Calculated properties

| formula | symmetry | method | remark | computed band gap [eV] |
|---|---|---|---|---|
| cubic TiGe | F-43m, no. 216 | GW (G0W0@LDA) | doubtful: the step to a band edge, which was taken from another method's bands, may not hold here | 0.3 |
| monoclinic ordered Sn0.5Ge0.5O2 | C2/m, no. 12 | HSE06@PBE | - | 4.0 |